Within r2SCAN with the coupling to phonons, BaPtAl$_{3}$ (space group I4mm, no. 107) is found to have a Sommerfeld coefficient γ in r2SCAN of 8.54 mJ/(mol K²).